Calculated properties

When a surface Al atom (bonded to 3 O, and to N of the adsorbate; 0.3 Å above the adsorbate-free surface's top heavy atom) beside intact adsorbed aniline on clean α-Al$_2$O$_3$(0001) slab (areal coverage of 0.73 per square nanometer) is calculated with HSE06 ΔSCF on r²SCAN+rVV10 geometries (remark: its calibration, in a metal, may not carry over), the Al 2p3/2 binding energy (referenced to the vacuum level of the adsorbate-free surface, calibrated to one measured line) is 78.36 eV.
We ran r²SCAN ΔSCF on r²SCAN+rVV10 geometries on a surface Al atom (bonded to 6 Ni and 3 Al, and to C of the adsorbate; 0.1 Å below the adsorbate-free surface's top heavy atom) beside reacted hexafluorobutadiene (split into 2 × F (on Al) and C4F4 (on Al and Ni)) on clean NiAl(110) (areal coverage of 1.08 per square nanometer) (remark: its lab check passed, but had no case like this; its calibration, in a metal, may not carry over; other products may be lower) and found that its Fermi-referenced Al 2p3/2 XPS binding energy calibrated to a single measured peak is 72.68 eV.
When a surface Al atom (bonded to 9 Al, and to Cl of the adsorbate; 0.3 Å above the adsorbate-free surface's top heavy atom) beside intact adsorbed AlMe2Cl on Al(111) (clean surface) (areal coverage of 0.91 per square nanometer) is calculated with r²SCAN ΔSCF on r²SCAN+rVV10 geometries (remark: its lab check passed, but had no case like this), the Fermi-referenced Al 2p3/2 XPS binding energy calibrated to a single measured peak is 73.12 eV, the E$_B$(Al 2p3/2) − E$_B$(substrate Al 2p3/2) is 0.47 eV, the Al 2p3/2 BE shift from the substrate line (initial-state part only) is 0.51 eV and the final-state contribution to the Al 2p3/2 core-level shift relative to the substrate peak is -0.04 eV.
We ran RPBE ΔSCF on r²SCAN+rVV10 geometries on a surface Al atom (bonded to 6 Ru and 3 Al, and to S of the adsorbate; level with the adsorbate-free surface's top heavy atom) beside adsorbed atomic S on clean RuAl(110) (areal coverage of 1.00 per square nanometer) (remark: its lab check passed, but had no case like this; its calibration, in a metal, may not carry over) and found that its Fermi-referenced Al 2p3/2 XPS binding energy calibrated to a single measured peak is 72.25 eV.
When a surface Al atom (bonded to 3 N, and to C of the adsorbate; 0.2 Å above the adsorbate-free surface's top heavy atom) beside reacted AlMe2Cl (split into CH3AlCl (on Al and N) and CH3 (on Al)) on clean AlN(10-10) (areal coverage of 1.08 per square nanometer) is calculated with r²SCAN ΔSCF on r²SCAN+rVV10 geometries (remark: its lab check passed, but had no case like this; its calibration, in a metal, may not carry over; other products may be lower), the Al 2p3/2 binding energy (referenced to the vacuum level of the adsorbate-free surface, calibrated to one measured line) is 77.59 eV.
When an Al atom (bonded to 3 C, and to O of the surface) of intact adsorbed AlEt3 on α-cristobalite SiO$_2$(101) surface with 2.4 OSi(CH3)3 and 2.4 OH groups per nm² (areal coverage of 0.61 per square nanometer) is calculated with r²SCAN ΔSCF on r²SCAN+rVV10 geometries (remark: its lab check passed, but had no case like this; one of several forms of this termination; its calibration, in a metal, may not carry over), the Al 2p3/2 binding energy (referenced to the vacuum level of the adsorbate-free surface, calibrated to one measured line) is 76.89 eV.
When an Al atom (bonded to 3 N, and to N of the surface) of intact adsorbed Al(NMe2)3 on β-Si3N4(0001) with 6.0 NH2 and 6.0 NH per nm² (coverage 0.67 per nm²) is calculated with PBEsol ΔSCF on r²SCAN+rVV10 geometries (remark: its lab check passed, but had no case like this; its calibration, in a metal, may not carry over), the Al 2p3/2 binding energy (referenced to the vacuum level of the adsorbate-free surface, calibrated to one measured line) is 76.49 eV.
When an Al atom (in CH3Al; bonded to C, and to 4 Mo of the surface) of reacted AlHMe2 (split into CH3Al (on Mo), H (on Mo) and CH3 (on Mo)) on Mo(110) (clean surface) (areal coverage of 0.89 per square nanometer) is calculated with r²SCAN ΔSCF on r²SCAN+rVV10 geometries (remark: its lab check passed, but had no case like this; its calibration, in a metal, may not carry over; other products may be lower), the Fermi-referenced Al 2p3/2 XPS binding energy calibrated to a single measured peak is 71.85 eV.